DFT results

Task: estimate the DFT (PBE) result for Zn<sub>4</sub>TeSe<sub>3</sub> [P-43m].
Answer: electron effective mass m* 0.08 m₀